1. V3Cr3Ge2 (R32): PBEsol density of states within about 0.2 eV of the Fermi level 0.484 states/eV per atom